crystal  space group  case  theory  remark  result
tetragonal Pb3O4  -  B-on-O substitution (B_O) (site 1 of 2), 1-in-16 replacement  r2SCAN meta-GGA  doubtful  largest on-site spin moment 0.347 μB
Rb2PdHg2Cl8  C2/m  neutral Hg-on-Rb antisite, 26-atom cell, from the pure elements  r2SCAN meta-GGA  -  defect formation enthalpy ΔHf 4.5 eV
ε-InSe  P-6m2  Rh-on-Se substitution (Rh_Se) (site 1 of 2), 1-in-16 replacement  rVV10  doubtful  net μ_spin per cell 0.310 μB; largest on-site spin moment 0.028 μB
hexagonal Ti2MgC  P63/mmc  -  DFT (PBEsol)  without LO-TO splitting  highest phonon wavenumber at q = 0 (without LO–TO splitting) 654 cm⁻¹
monoclinic Al2B2N3As  Cm  (010) face, 4.0 Å thick film  HSE12s+SOC  doubtful: this k-mesh is coarse for a metal  EA 3.3 eV
trigonal Zr3S4Se2  P-3m1  -  r2SCAN+D3(BJ)  -  unit-cell edge length a 3.709 Å; unit-cell parameter c 17.87 Å
monoclinic Sn2HfS2Te4  Cm  -  r2SCAN+D3(BJ)  -  calculated VBM–CBM gap 0.0 eV
Ag7In6  R-3m  (10-11) surface, 4.8 Å film  HSE06 hybrid DFT  -  calculated VBM–CBM gap 0.0 eV